DFT results

According to DFT (PBEsol), Ca₂Rh₃As (No. 166) has a logarithmic average phonon frequency ω_log of 14.8 meV, a London magnetic penetration depth of the defect-free crystal of 63 nm, an intrinsic coherence length ξ0 of 1226 nm and a λep⟨(ħω)²⟩ of 108 meV².
According to DFT (PBEsol), Ir2Pt7B (P-6m2) has a logarithmic average phonon frequency ω_log of 11.6 meV, a London magnetic penetration depth of the defect-free crystal of 39 nm, an intrinsic coherence length ξ0 of 452 nm and a λep⟨(ħω)²⟩ of 109 meV².